First-principles data

DFT-r2SCAN predicts that a (010)-oriented slab of Au3 In5 Sn1 (film thickness ~14 Å, {110}-oriented with respect to the parent cubic axes, Al in place of the outermost In) has a DOS near E_F (about ±0.2 eV) of 0.373 states/eV per atom.
rev-vdW-DF2 gives Li substituting for Cu in Ag5Cu (P-3m1) (1 in 4) a DOS near E_F (about ±0.4 eV) of 0.254 states/eV per atom.
DFT-PBEsol predicts that neutral V_O in double perovskite MgLa2GeO6 (30-atom cell, μ_i = μ_i(pure element)) has an energy of formation of 5.1 eV.
DFT-HSE06 gives P_O (next to 1 W) in wolframite-type MgWO4 (P2/c) (1/16 substitution) a substitution energy E_sub of 6.7 eV.
TM gives the (100) surface of Cs2SnCl2At2 (I4/mmm) (13.9 Å film) an electron affinity of 2.8 eV.
DFT-r2SCAN predicts that Ir2 Ti3 W1 (P4/mmm) has a V/N of 15 A^3/atom.
DFT-PBEsol predicts that Al1 Au1 Ca1 (P-62m) has a C33 of 121.9 GPa, a C44 of 42.68 GPa, a Voigt-Reuss-Hill Poisson ratio ν_VRH of 0.301, a speed of sound (longitudinal, polycrystalline) of 4.101 km/s, a transverse wave speed c_T in a polycrystalline solid of 2.189 km/s and a θ_D from elastic constants of 264.7 K.
DFT-HSE06 predicts that a neutral vanadium-on-Ti antisite in Sn1 Ti1 V2 (P42/mmc) (supercell of 32 atoms) has a DOS near E_F (about ±0.4 eV) of 0.862 states/eV per atom.